1. C5H10Cl4N3O2P3 (P-1): r2SCAN+rVV10 average volume of carbon atoms by Bader partitioning 8.1 Å³, average volume of hydrogen atoms by Bader partitioning 6.9 Å³, average volume of phosphorus atoms by Bader partitioning 4.2 Å³, average volume of oxygen atoms by Bader partitioning 14.3 Å³, average volume of nitrogen atoms by Bader partitioning 19.6 Å³, average volume of chlorine atoms by Bader partitioning 31.5 Å³